Calculated properties

crystal	symmetry	case	method	remark	highest Γ-point phonon frequency [cm⁻¹]	observed
Cs2ScInBr6	R-3	-	PET-MAD-S 1.6 (machine-learned potential)	without LO-TO splitting	224	-
Rb3K3TeS2Se3	R3	+1.5% uniaxial strain along [1-100], other dimensions held	DFT-r2SCAN	without LO-TO splitting	359	-
germanium telluride (GeTe)	Cmcm	-	DFT (LDA)	doubtful: it relaxed to a cell whose proportions differ from the given one's by over 8%; without LO-TO splitting	262	GeTe (rhombohedral, R3m): highest zone-centre phonon 123 cm⁻¹ (A1 mode, Raman)
NaCuAsO4	I-4	-	DFT-r2SCAN	without LO-TO splitting	805	-
HfMnAu4	C2/m	-	DFT-r2SCAN	without LO-TO splitting	184	-
MoSi2-type Zr2Pd	-	[110], [001] shear strain component = +3%	PET-MAD-S 1.6 (machine-learned potential)	without LO-TO splitting	209	-
Cs2SrCd2S4	C2/m	at the lattice parameters of Cs2SrZn2S4	DFT-r2SCAN	without LO-TO splitting	314	-
TiV2Co6Sn3	Immm	at 16 GPa	PET-OMat-S (machine-learned potential)	without LO-TO splitting	296	-
HfNbC2	P4/mmm	-	PET-OMAD-S (machine-learned potential)	without LO-TO splitting	605	-
Ba2RhPd	R3m	+2.25% axial strain along [1-100] at fixed cross-section	DFT-r2SCAN	without LO-TO splitting	196	-
ordered BeMgS0.5Te1.5	Pmm2	-	PET-MAD-S 1.6 (machine-learned potential)	without LO-TO splitting	493	-
CaCuTeF	P4/nmm	+0.75% biaxial strain in the (001) plane	SevenNet-0 (machine-learned potential)	without LO-TO splitting	256	-